bare TiN(100), reaction HBpin → C6H12BO2* + H* (by C-H scission, with the H going to the surface's N; HBpin = pinacolborane), 1.16 nm² cell; r2SCAN+rVV10 (remark: not checked against measurements); energy change of reaction from isolated reactants to adsorbed products -0.54 eV